Computed values

PBE+D3(BJ) predicts that WTe2 [Pmn2_1] has an atomic volume of 24.5 Å³/atom.